formula & system & functional & remark & anharmonic frequency (Morse estimate) [cm⁻¹] \\
\hline
amorphous SiO2 with 4.1 OH per nm² & band of the O-H stretch of weakly hydrogen-bonded OH bonded to Si (one mode per cell) at the reacting site after the step O-H* + O-Ru(EtCp)* → (O)2Ru* + EtCpH (earlier: Ru(EtCp)(dmpd) binds at O-H and loses dmpd as Hdmpd; dmpd = 2,4-dimethylpentadienyl), 1.5 nm² cell & r²SCAN+rVV10 & such values missed their lab check in r2SCAN+rVV10; one small patch, and a learned potential made the glass; the product may have lower forms; rough for a hydrogen-bonded group & 3601 \\